Calculated properties

gas-phase protolysis TaH3Cp2 + HBr → TaH2Cp2Br + H2 | ωB97M-V//ωB97X-D3(BJ) (remark: this method missed its lab check on activation energies) | activation enthalpy at 298 K (from separated reactants, singlet path): 50.2 kJ/mol
hexagonal wurtzite AlN with a cation-site Ca fraction of 2.08% and an anion-site O fraction of 2.08%, stress-free, one Al<sub>47</sub>CaN<sub>47</sub>O SQS, homogeneous ferroelectric reversal along the path through the layered-hexagonal nonpolar reference | LDA (remark: not checked against measurements) | switching barrier: 184.8 meV per formula unit | energy of the reversed state relative to the start, with the dopants left in place: 0.0 meV per formula unit | spontaneous polarization (half the charge switched along c): 133.0 μC/cm²
Re (P63/mmc), free-standing 0.67 nm thick (0001) film, 3 atomic layers, 300 K, current along [1-100] | PBEsol + non-self-consistent spin-orbit coupling on rescaled r2SCAN geometries (remark: not checked against measurements) | ballistic conductance per width: 14.6 G₀/nm | ballistic conductance per cross-sectional area: 1.69 ×10¹⁵ S/m² | ratio to the bulk's ballistic conductance per area: 1.74 | ratio to the bulk's conductivity (at the same constant relaxation time): 1.75
bixbyite In<sub>2</sub>O<sub>3</sub>, Ga incorporated on the In sublattice paired with C incorporated on the O sublattice, defect charge +3, S = 1/2, In position (6 × O, d<sub>avg</sub> = 2.19 Å), ~C1 point symmetry | PBEsol on HSE06 geometries (remark: probably depends on the cell's size) | net spin on all the C atoms: 0.02 electrons | net spin on all the Ga atoms: 0.02 electrons | net spin on all the In atoms: 0.39 electrons | net spin on all the O atoms: 0.58 electrons
amorphous indium gallium zinc oxide with an atomic ratio of In:Ga:Zn = 3:1:2, nearest metal to an H on metal at interstitial H (charge -1) | HSE06 on r2SCAN geometries (remark: such values missed their lab check; a learned potential made the glass; some sites aren't minima in HSE06; some sites include a lasting rearrangement of the glass; most sites probably have a lower form) | size of the quadrupole coupling C_Q of ⁶⁷Zn (mean over 13 sites where that is Zn): 15.5 MHz | size of the quadrupole coupling C_Q of ⁶⁷Zn (lowest of 13 sites where that is Zn): 10.6 MHz | size of the quadrupole coupling C_Q of ⁶⁷Zn (highest of 13 sites where that is Zn): 25.3 MHz | scatter (1σ) of the size of the quadrupole coupling C_Q of ⁶⁷Zn (over 13 sites where that is Zn): 4.9 MHz | size of the quadrupole coupling C_Q of ⁶⁷Zn (mean over the 6 sites where it's bonded to 3 O and 1 H): 16.3 MHz | size of the quadrupole coupling C_Q of ⁶⁷Zn (mean over the 7 sites where it's bonded to 4 O and 1 H): 14.8 MHz
the reaction CH3CH2OH* → CH3CHOH* + H* on Ir(111) precovered with 7.8 Cl per nm², 1.03 nm² cell | r2SCAN+rVV10//rev-vdW-DF2 (remark: the same calculation in rev-vdW-DF2 missed its lab check on clean surfaces' barriers; the search may have missed a lower arrangement of the layer; the barrier may be too low, as DFT didn't follow the whole path) | reverse activation barrier from the separately adsorbed products: 0.29 eV | energy of the transition state relative to the gas-phase reactant: 0.25 eV
bare Mo(110), C atom (bonded to 3 H and O) of intact adsorbed Hf(MeCp)2Me(OMe), coverage 0.65 per nm² | r2SCAN ΔSCF on r2SCAN+rVV10 geometries (remark: its lab check passed, but had no case like this; partly dissociated, with a bond stretched by over 18%; at best metastable, as a reacted form is lower) | core-level C 1s binding energy (from the Fermi level, calibrated to one measured line): 286.50 eV
a single Nb adatom at a close-packed step of fcc Co(100) | transition-state theory on r2SCAN+rVV10 with RPBE's prefactor (remark: this method missed its lab check on barriers; the adatom is metastable, as it's lower once it enters or rearranges the surface; the prefactor is assumed, and may be tenfold off) | rate per path of descending the step by exchange (25 °C): 50000 s⁻¹ | rate per path of descending the step by exchange (100 °C): 1.7e+06 s⁻¹ | rate per path of descending the step by exchange (250 °C): 8.8e+07 s⁻¹ | rate per path of descending the step by exchange (400 °C): 8e+08 s⁻¹
tetragonal NbAl<sub>3</sub> (I4/mmm, tetragonal), Cd incorporated on the Nb sublattice | PBEsol on r2SCAN geometries (remark: not checked against measurements) | solution energy (against bulk Cd and bulk Nb): 3.29 eV
(0001) face of wurtzite-structure ZnO after hydroxylation, carrying 5.6 OH bridges per nm², O atom (in C2H5O; bonded to C, and to 3 Zn of the surface) of the adsorbed product of the step OH* + EtOH → OEt* + H2O, 0.92 nm⁻² coverage | r2SCAN+rVV10 (remark: the slab has an unscreened polarization field; the product may have lower forms) | bond length O-C: 1.40 Å | shortest bond length O-Zn (to the surface): 2.09 Å | longest bond length O-Zn (to the surface): 2.21 Å | height above the adsorbate-free surface's top heavy atom: 0.0 Å
amorphous GaZnO_x (Ga/Zn = 2/1), Zn atom (with a share of the trapped electrons; neighbours O at 1.94, 1.96 and 2.25 Å; nearest metal Zn at 2.42 Å; 1.64 Å from the defect) at an O vacancy (charge 0; the missing O was bonded to 2 Ga and 2 Zn; nearest metals Zn at 1.6 Å, Zn at 1.6 Å, Ga at 1.9 Å, Ga at 2.5 Å and Ga at 3.5 Å) | HSE06 on r2SCAN geometries (remark: such values missed their lab check; a learned potential made the glass) | quadrupole coupling C_Q of ⁶⁷Zn: 26.4 MHz | field-gradient asymmetry η: 0.23
AlF<sub>2</sub>I/D0_23-ZrAl<sub>3</sub>(110) (Al-terminated) | rev-vdW-DF2 (remark: this method missed its lab check on binding energies) | harmonic free energy of adsorption at 10 Pa (200 °C): -1.06 eV | harmonic free energy of adsorption at 10 Pa (300 °C): -0.79 eV | harmonic free energy of adsorption at 10 Pa (400 °C): -0.51 eV
unsupported 6-cation-layer Hf<sub>0.5</sub>Zr<sub>0.5</sub>O<sub>2</sub> (001) slab cleaved from the antipolar Pbca phase, hkl for a 10.0 × 5.2 × 5.1 Å cell, Hf/Zr planes alternating, 2 × (O → NH) per face per 53 Å² | one-shot HSE06 on r2SCAN+rVV10 orbitals and geometries (remark: not checked against measurements) | surface energy (mean of both faces, relative to the crystal and free NH3 and H2O at 0 K): 2.37 J/m2 | energy relative to the bulk monoclinic (P21/c) phase and free NH3 and H2O at 0 K: 702.4 meV per cation | energy of the crystal that it was cut from relative to the bulk monoclinic (P21/c) phase: 55.1 meV per cation
Hf_W substitutional defect in amorphous WSi<sub>2</sub>, mean of the per-site values | RPBE on r2SCAN geometries (remark: not checked against measurements; a learned potential made the glass) | substitution energy (against bulk Hf and bulk W): -0.38 eV
the product complex of the gas-phase ligand exchange BBr2CH2CH3 + Zn(C2H5)2 → BBr(CH2CH3)2 + Zn(C2H5)Br, singlet | r2SCAN-D4//ωB97X-D3(BJ) (remark: not checked against measurements) | enthalpy at 298 K relative to the separated reactants: -156.3 kJ/mol
pristine tantalum (110) substrate, surface Ta atom (bonded to 10 Ta, and to O of the adsorbate; level with the adsorbate-free surface's top heavy atom; one of 2 alike) beside intact adsorbed HCOOH, 0.81 nm⁻² coverage | r2SCAN ΔSCF on r2SCAN+rVV10 geometries | core-level Ta 4f7/2 binding energy (from the Fermi level, calibrated to one measured line): 22.24 eV | core-level Ta 4f7/2 binding-energy shift (relative to the substrate's own line): 0.68 eV | initial-state part of the Ta 4f7/2 shift (relative to the substrate's own line): 0.80 eV | final-state (screening) part of the Ta 4f7/2 shift (relative to the substrate's own line): -0.12 eV
amorphous In-Zn oxide (In:Zn = 1:5), Zn atom (with a share of the trapped electrons; neighbours O at 1.97, 1.99 and 2.07 Å; nearest metal Zn at 2.51 Å; 1.59 Å from the defect) at an O vacancy (charge 0; the missing O was bonded to 4 Zn; nearest metals Zn at 1.6 Å, Zn at 1.8 Å, Zn at 1.8 Å, Zn at 2.2 Å and Zn at 2.7 Å) | r2SCAN ΔSCF (remark: not checked against measurements; a learned potential made the glass; it may ionize in a larger cell) | core-level Zn 2p binding-energy shift (relative to its element's mean in the defect-free film): 0.09 eV
TS geometry for migration of atomic sulfur into the NbSi<sub>2</sub>(10-12) surface terminated by Si, 1.0 sulfur atoms nm⁻², on the path linking the energetically preferred shallow (≤ 2.15 Å) and deeper (2.15–4.3 Å) subsurface positions | rev-vdW-DF2 (remark: the saddle leads to a state with a displaced host atom) | vibrational frequency of S in the fixed host (lower of two modes across the path): 278 cm⁻¹ | vibrational frequency of S in the fixed host (higher of two modes across the path): 307 cm⁻¹
orthorhombic Si<sub>2</sub>CN<sub>4</sub> (Aea2, orthorhombic), Cu incorporated on the Si sublattice, μ<sub>i</sub> = μ<sub>i</sub>(pure element) for every species | r2SCAN with HSE06 band edges (remark: not checked against measurements) | formation energy with Fermi level in mid gap: 6.02 eV | most stable charge with Fermi level in mid gap: -2 e
a shorted capacitor of polar (Pca21) Hf0.5Zr0.5O2 (111) between Ru(0001) electrodes, 6 cation planes thick, ordered alloy, hcp Ru strained to fit the film, abrupt single-domain model, polarization counted from cubic fluorite, with Mo in place of the metal of the electrode's first plane at its top interface, at the top electrode | PBEsol on r2SCAN+rVV10 geometries (remark: the same calculation in r2SCAN+rVV10 missed its lab check; includes any change in the interface's bonding) | change in the electron barrier on polarization switching (pointing away from the electrode minus toward it): -0.12 eV
reaction Ni(EtCp)2* → Ni(EtCp)* + (EtCp)* on Al-terminated NiAl(100) | rev-vdW-DF2 (remark: this method missed its lab check; DFT didn't follow the whole path) | activation barrier from the adsorbed reactant: 0.37 eV | energy of the transition state relative to the gas-phase reactant: -1.97 eV
β-Ga2O3 (C2/m), Cd on Ga's site, charge +1, spin 1, on the Ga site with 6 O at a mean 2.00 Å, about Cs symmetry, nucleus: Ga with 4 O at 1.82 to 1.88 Å, 1.88 Å from the atom with the most spin, mean of 2 alike | DD-PBE0 on HSE06 geometries | quadrupole coupling eQVzz/h of ⁶⁹Ga: 18.2 MHz | net spin on the atom (in its Voronoi cell): -0.004 electrons
α-quartz SiO2 (P3221), Ga on Si's site next to S on O's site, in its lowest form at each charge | r2SCAN (remark: not checked against measurements) | relaxation volume (charge -1, Fermi level at the valence band top): 30.7 Å³ | relaxation volume (charge -1, Fermi level at the conduction band bottom): 15.8 Å³ | slope of the formation energy with tensile biaxial strain in the (001) plane (charge -1, Fermi level at the valence band top): -139 meV/% | slope of the formation energy with tensile strain under uniaxial stress along [100] (charge -1, Fermi level at the valence band top, minimum over orientations): -94 meV/% | slope of the formation energy with tensile strain under uniaxial stress along [100] (charge -1, Fermi level at the valence band top, maximum over orientations): -23 meV/%
a-InGaZnO<sub>4</sub> terminated by OH at an areal density of 6.9 nm⁻², band of the torsion of OH bonded to Ga (mixed with the Ga-O stretch of O bonded to two Ga and two Zn; one mode per cell) at the reacting site before the step O-H* + O-ZnEt* → (O)2Zn* + C2H6 (earlier: ZnEt2 binds at O-H and loses Et as C2H6), 1.2 nm² surface cell | r2SCAN+rVV10 (remark: one small patch, and a learned potential made the glass) | share of the named motion in the band: 53 %